Simulation summary

rhombohedral Br6CsPTl2 (R3m); r²SCAN+rVV10; nearest neighbours (P–Br) 2.42 Å; nearest neighbours (Tl–Br) 3.07 Å; nearest neighbours (Cs–Br) 3.74 Å